orthorhombic magnesium orthovanadate in Cmce, sulfur-on-oxygen substitution (site 1 of 3), substitution level 1/16
functional: GGA-PBEsol
substitution energy: 4.06 eV